tetragonal CdBeSe2 (P-4m2)
functional: DFT (r2SCAN)
formation energy: -0.77 eV/atom